First-principles data

## near-interface V_O, amorphous HfO2 on 1L WS2, 6.1 Å deep in the a-HfO2 layer measured from interface 1, bonded to 3 Hf
TASK results
remark: one site in one model; one charge is only metastable; includes a wider rearrangement of the stack; not converged with the cell's size; a lower structure may be missing; the same calculation in HSE06 missed its lab check
ε(+2/+1) − E_VBM (monolayer WS2): 3.00 eV
ε(+2/0) − E_VBM (monolayer WS2): 2.95 eV